DFT results

formula	system	theory	remark	result
bare W(110)	reaction WF6 → WF5* + F* at a full inhibitor layer of aniline (bound by aniline → C6H6N* + ½ H2; 2.7 per nm²), less one molecule per cell,, 1.48 nm² cell	r2SCAN+rVV10	not checked against measurements	transition-state energy relative to the separated reactants -3.31 eV; activation energy from the adsorbed state 0.13 eV; ΔETS, inhibited minus uninhibited surface, each at its best site -1.21 eV; adsorbed-product state energy with respect to the isolated reactants -3.46 eV
bare Cu(111)	reaction [C5H7O2]* + Ru(PhEt)(Et-chd) → [C5H7O2]Ru(PhEt)* + Et-chd (Ru(PhEt)(Et-chd) = (1-ethyl-1,4-cyclohexadiene)(ethylbenzene)ruthenium) at a full inhibitor layer of acetylacetone (enol) (bound by Hacac → C5H7O2* + ½ H2; 2.7 per nm²), less one molecule per cell,, 1.48 nm² cell	rev-vdW-DF2//r2SCAN+rVV10	not checked against measurements; from a constrained structure, not a true saddle; the constraint may raise the top; the true top may be higher	transition-state energy relative to the separated reactants 0.77 eV; activation energy from the adsorbed state 1.74 eV
bare (100) face of TiN	reaction C4H4N* + H2 → pyrrole + H* at a full inhibitor layer of pyrrole (bound by pyrrole → C4H4N* + ½ H2; 3.9 per nm²), supercell area of 1.78 nm²	optB88-vdW//r2SCAN+rVV10	r2SCAN+rVV10 missed its lab check on layers' densities and losses; a lower path may exist	transition-state energy relative to the separated reactants 0.79 eV
bare CoSi2(111), ending in a Si-Co-Si trilayer	reaction [C4H9S]* + HfCl4 → Cl* + [C4H9S]HfCl3 at a full inhibitor layer of butanethiol (bound by BuSH → C4H9S* + H*; 3.6 per nm²), 1.10 nm² cell	rev-vdW-DF2//r2SCAN+rVV10	not checked against measurements; from a constrained structure, not a true saddle	transition-state energy relative to the separated reactants 0.36 eV; activation energy from the adsorbed state 0.73 eV
amorphous HfO2 with 6.7 OH per nm²	reaction O-[C2H6ClSi]* + HfCl4 → O-HfCl3* + [C2H6ClSi]Cl at a full inhibitor layer of dichlorodimethylsilane (bound by SiMe2Cl2 + H* → SiC2H6Cl* + HCl; 3.3 per nm²), 1.19 nm² cell	HSE06-D3(BJ)//r2SCAN+rVV10	not checked against measurements; from a constrained structure, not a true saddle; one patch of a glass that a learned potential made	transition-state energy relative to the separated reactants 1.58 eV; activation energy from the adsorbed state 2.45 eV
clean (0001) surface of ruthenium	reaction [C3H5O]* + Ru(tmm)(CO)3 → [C3H5O]Ru(tmm)(CO)2* + CO (Ru(tmm)(CO)3 = tricarbonyl(trimethylenemethane)ruthenium) at a full inhibitor layer of acetone (bound by acetone → C3H5O* + ½ H2; 4.4 per nm²), less one molecule per cell,, supercell area of 1.57 nm²	r2SCAN+rVV10	not checked against measurements; a lower path may exist; the top may be a constrained point on the way into the layer	transition-state energy relative to the separated reactants -0.22 eV
SiOCH model surface of methylated a-SiO₂ (2.8 Si-CH₃/nm², 1.4 OH/nm²)	reaction O-[C3H9Si]* + Co(iPr-amd)2 → O-Co(iPr-amd)* + [C3H9Si]iPr-amd (Co(iPr-amd)2 = bis(N,N'-diisopropylacetamidinato)cobalt) at a full inhibitor layer of (dimethylamino)trimethylsilane (bound by SiMe3(NMe2) + H* → SiC3H9* + C2H7N; 0.7 per nm²), supercell area of 1.45 nm²	HSE06-D3(BJ)//r2SCAN+rVV10	not checked against measurements; one patch of a glass that a learned potential made; the slab may have a lower form	transition-state energy relative to the separated reactants 1.53 eV; activation energy from the adsorbed state 2.48 eV; adsorbed-product state energy with respect to the isolated reactants 0.50 eV; ΔE_rxn (separated reactants → separated products) 1.28 eV
clean (110) surface of molybdenum	reaction MoF6 → MoF4* + F* + F* at a full inhibitor layer of trimethoxy(propyl)silane (bound by Si(nPr)(OMe)3 → SiC5H13O2* + CH2O* + ½ H2; 2.0 per nm²), supercell area of 1.54 nm²	r2SCAN+rVV10	not checked against measurements; the inhibitors move aside, over an unknown barrier; the top may be a constrained point on the way into the layer	transition-state energy relative to the separated reactants -1.88 eV
native oxide of molybdenum, modeled as amorphous MoO₃ with 4.1 OH per nm²	reaction O-[C6H11]* + Hf(NMe2)4 → O-Hf(NMe2)3* + [C6H11]NMe2 (Hf(NMe2)4 = tetrakis(dimethylamido)hafnium) at a full inhibitor layer of 3-hexyne (bound by hexyne + H* → C6H11*; 2.7 per nm²), less one molecule per cell,, supercell area of 1.46 nm²	r2SCAN+rVV10	not checked against measurements; from a constrained structure, not a true saddle; its electronic state is in doubt; one patch of a glass that a learned potential made	transition-state energy relative to the separated reactants -0.10 eV; activation energy from the adsorbed state 0.99 eV
OH-covered Cu₂O(100) (5.6 bridging OH per nm²), a model for native Cu oxide	reaction Ru(EtCp)2 → C14H17Ru* + H* (by C-H scission, and then H2O leaves to the gas; Ru(EtCp)2 = bis(ethylcyclopentadienyl)ruthenium) at a full inhibitor layer of 3-hexyne (bound by hexyne + H* → C6H11*; 2.8 per nm²), less one molecule per cell,, supercell area of 1.43 nm²	optB88-vdW//r2SCAN+rVV10	not checked against measurements	transition-state energy relative to the separated reactants 0.28 eV; activation energy from the adsorbed state 1.60 eV; ΔETS, inhibited minus uninhibited surface, each at its best site -0.21 eV; adsorbed-product state energy with respect to the isolated reactants 0.13 eV; ΔE_rxn (separated reactants → separated products) 0.16 eV
distorted cubic TaN(100), bare	reaction Ru(acac)3 → Ru(acac)2* + acac* (Ru(acac)3 = tris(acetylacetonato)ruthenium), supercell area of 1.54 nm²	RPBE//r2SCAN+rVV10	r2SCAN+rVV10 missed its lab check on barriers; a structure isn't fully relaxed; from a constrained structure, not a true saddle; its electronic state is in doubt; the ideal slab's distortion is peculiar to this cell	transition-state energy relative to the separated reactants -1.41 eV
a-InGaZnO₄ (6.9 OH/nm²)	reaction MoF6 → MoF5* + F* (with one of the surface's O pulled off it and onto the Mo), supercell area of 1.16 nm²	ωB97M-V//r2SCAN+rVV10	r2SCAN+rVV10 missed its lab check on barriers; an approximate top, which may be no true saddle; one patch of a glass that a learned potential made; other bonds change too; the saddle covers only part of the step; the saddle may be that of another motion; the slab has a lower form	transition-state energy relative to the separated reactants -2.34 eV
a-Si₃N₄ with 4.3 NH₂/nm² and 4.3 NH/nm²	reaction N-H* + Hf(NMe2)4 → N-Hf(NMe2)3* + HNMe2 (Hf(NMe2)4 = tetrakis(dimethylamido)hafnium) at a full inhibitor layer of octylphosphonic acid (bound by OctPO3H2 + NH2* → PC8H18O3* + NH3; 4.3 per nm²), less one molecule per cell,, supercell area of 1.16 nm²	HSE06-D3(BJ)//r2SCAN+rVV10	not checked against measurements; from a constrained structure, not a true saddle; its edge-sharing tetrahedra may be unusually reactive; one patch of a glass that a learned potential made; the reference layer relaxed to a lower form; the slab has a lower form	transition-state energy relative to the separated reactants 4.74 eV; activation energy from the adsorbed state 5.41 eV; ΔETS, inhibited minus uninhibited surface, each at its best site 5.67 eV
amorphous Al2O3 with 7.2 OH per nm²	reaction O-H* + MoO2(acac)2 → O-MoO2(acac)* + Hacac (MoO2(acac)2 = bis(acetylacetonato)dioxomolybdenum) at a full inhibitor layer of (dimethylamino)trimethylsilane (bound by SiMe3(NMe2) + H* → SiC3H9* + C2H7N; 2.7 per nm²), 1.11 nm² cell	optB88-vdW//r2SCAN+rVV10	not checked against measurements; from a constrained structure, not a true saddle; one patch of a glass that a learned potential made; the slab has a lower form; the true top may be higher	transition-state energy relative to the separated reactants 0.08 eV; activation energy from the adsorbed state 1.25 eV